First-principles data

Formula  Space group  Case  observed  Functional  Remark  Result
Cd₄Se₃Te  Cm  -  -  DFT (PBEsol)  doubtful: the gap is so narrow that the bands may be inverted  hole eff. mass (directional harmonic avg.) 0.105 mₑ
Rb₄RuS₄  P4̄3m  -  -  DFT (PBEsol)  doubtful: the gap is so narrow that the bands may be inverted  hole eff. mass (directional harmonic avg.) 1.818 mₑ
W₂S₃Te  Pmc2₁  -1.2% axial strain in the [100] direction  -  r2SCAN+rVV10  -  hole eff. mass (directional harmonic avg.) 0.832 mₑ
CsCl-type CsI  Pm3̄m  -  -  SCAN  -  hole eff. mass (directional harmonic avg.) 0.996 mₑ
Mg₃Se₂S  Imm2  -  -  DFT (PBE)  doubtful  hole eff. mass (directional harmonic avg.) 1.045 mₑ
LaScNb2O8  I-4  -1.5% uniaxial strain along [001]  -  DFT (PBE)  -  hole eff. mass (directional harmonic avg.) 1.720 mₑ
Pb₅Se₂Te₃  C2/m  (001)-plane biaxial strain: -0.5%  -  DFT (PBEsol)  doubtful  hole eff. mass (directional harmonic avg.) 0.102 mₑ
Sb₂FeGaO₆  R3  -  -  DFT (PBE)  doubtful: the k-points may have missed a band edge, or a crossing of bands  hole eff. mass (directional harmonic avg.) 1.971 mₑ
BaSrTi₂O₆  P4mm  +1.6% axial strain in the [110] direction  -  DFT (PBEsol)  doubtful  hole eff. mass (directional harmonic avg.) 1.148 mₑ
B₂NP  P6̄m2  -  -  r2SCAN+D3(BJ)  -  hole eff. mass (directional harmonic avg.) 0.117 mₑ
willemite-II Si3N4  I-43d  +3.38% shear strain between [001] and [110]  -  GFN1-xTB (tight binding)  doubtful  hole eff. mass (directional harmonic avg.) 2.293 mₑ
2H-AgAlO₂  -  +1.5% biaxial (0001) strain at constant perpendicular cell length  -  DFT (PBEsol)  doubtful  hole eff. mass (directional harmonic avg.) 2.295 mₑ
Al₄P₃As  R3m  shear strain of +1.5% between the [0001] and [112̄0] directions  -  PBE+D3(BJ)  -  hole eff. mass (directional harmonic avg.) 0.348 mₑ; E_strained − E_unstrained 0.602 meV atom⁻¹; shear stress τ 0.615 GPa
WCrO6  P21/m  +3% biaxial strain in the (001) plane, other dimensions held  -  DFT-LDA  -  hole eff. mass (directional harmonic avg.) 1.922 mₑ
WMoSe₄  -  nanosheet, uniaxial ε = +1.5% along the shortest lattice translation  -  GFN1-xTB (tight binding)  -  hole eff. mass (directional harmonic avg.) 0.950 mₑ; E_strained − E_unstrained 1.941 meV atom⁻¹; 2D uniaxial stress σ (positive in tension) 1.275 N/m
MgZnGaAl₃O₈  R3m  -  -  DFT (PBEsol)  doubtful  hole eff. mass (directional harmonic avg.) 1.284 mₑ
SrSnO₃  P4/mbm  (001)-plane biaxial strain: -0.75%  -  DFT (PBE)  -  hole eff. mass (directional harmonic avg.) 1.017 mₑ; E_strained − E_unstrained 1.363 meV atom⁻¹; average in-plane normal stress (+ tensile, − compressive) -1.885 GPa
rutile (TiO₂)  -  -  TiO2 (anatase, I41/amd): hole mass 0.8 m_e  DFT-LDA  -  hole eff. mass (directional harmonic avg.) 2.704 mₑ
laffittite (AgHgAsS₃)  -  (001)-plane biaxial strain: -0.5%  -  DFT (PBE)  -  hole eff. mass (directional harmonic avg.) 1.123 mₑ; E_strained − E_unstrained 0.343 meV atom⁻¹; average in-plane normal stress (+ tensile, − compressive) -0.354 GPa
Ruddlesden-Popper Sr₂TiO₄  -  (110)-plane biaxial strain: -1%  -  LAK  doubtful  hole eff. mass (directional harmonic avg.) 1.544 mₑ
Sn2GeSi7  Cm  +2% biaxial strain in the (010) plane  -  DFT (PBE)  doubtful: the gap is so narrow that the bands may be inverted  hole eff. mass (directional harmonic avg.) 0.138 mₑ
HfZr3S8  I-42m  -  -  rev-vdW-DF2  -  hole eff. mass (directional harmonic avg.) 0.478 mₑ
ScBN₂  Aem2  at the lattice parameters of GaBN₂  -  vdW-DF-C09  doubtful  hole eff. mass (directional harmonic avg.) 1.243 mₑ
YInF₆  P4/mmm  -  -  DFT (r2SCAN)  doubtful  hole eff. mass (directional harmonic avg.) 3.588 mₑ
GeSi₃O₈  C2/m  +2% biaxial (100) strain at constant perpendicular cell length  -  DFT (PBE)  -  hole eff. mass (directional harmonic avg.) 1.332 mₑ
Sn₅CdO₆  Cm  -  -  PBE+D3(BJ)  doubtful  hole eff. mass (directional harmonic avg.) 1.425 mₑ
wurtzite GaAs  -  -1.5% axial strain in the [112̄0] direction  unstrained GaAs (phase not stated): hole mass 0.082 m_e (smallest effective mass)  DFT-LDA  -  hole eff. mass (directional harmonic avg.) 0.079 mₑ; E_strained − E_unstrained 1.949 meV atom⁻¹; uniaxial tensile stress (negative in compression) -1.852 GPa
Sc₂AlN₃  Immm  +3% biaxial (001) strain at constant perpendicular cell length  -  r2SCAN+rVV10  -  hole eff. mass (directional harmonic avg.) 0.445 mₑ; E_strained − E_unstrained 30.85 meV atom⁻¹; average in-plane normal stress (+ tensile, − compressive) 15.03 GPa
ZrTiO4  P2/c  +2% biaxial strain in the (010) plane  -  DFT (PBE)  doubtful  hole eff. mass (directional harmonic avg.) 1.932 mₑ
In₂PI  P6̄m2  -  -  DFT-LDA  -  hole eff. mass (directional harmonic avg.) 0.709 mₑ
Zn4SnSiO8  F-43m  -  -  PBE+D3  doubtful  hole eff. mass (directional harmonic avg.) 2.071 mₑ
Pb₂BiNbO₆  Amm2  -  -  r2SCAN+rVV10  -  hole eff. mass (directional harmonic avg.) 0.630 mₑ